DFT results

## bare wurtzite ZnO(10-10), surface Zn atom (bonded to 2 O, and to 2 F of the adsorbate; level with the adsorbate-free surface's top heavy atom) beside the adsorbed product of the step WF5* → WF4* + F* (earlier: WF6 dissociates at its bond to F), coverage 0.75 per nm²
r²SCAN ΔSCF on r²SCAN+rVV10 geometries results
remark: its lab check passed, but had no case like this; the product may have lower forms
Zn 2p3/2 core-level shift with respect to the substrate line: 0.88 eV
initial-state term of ΔEB(Zn 2p3/2) relative to the substrate line: 0.42 eV
ΔBE_final(Zn 2p3/2) vs. substrate peak: 0.46 eV